First-principles data

Compound	Space group	Method	rms vibrational amplitude of cesium along a single axis at T = 298 K [Å]	rms vibrational amplitude of cobalt along a single axis at T = 298 K [Å]	rms vibrational amplitude of fluorine along a single axis at T = 298 K [Å]
Cs4Co3F10 (cesium cobalt fluoride)	P-1, triclinic	r2SCAN+U	0.137	0.103	0.141